Simulation summary

Ga$_{4}$In$_{2}$SeS$_{5}$, neutral vacancy on the S sublattice (site 1 of 5) in a sheet, vs. pure elements, 36 atoms/cell by DFT-PBE => formation energy 2.99 eV
LiSbTe2 (R-3m), neutral Sb-on-Te antisite, under -1% of biaxial strain in the (0001) plane (on the ordered crystal's own axes), 28-atom cell, from the pure elements by PBE+D3(BJ) => formation energy 0.93 eV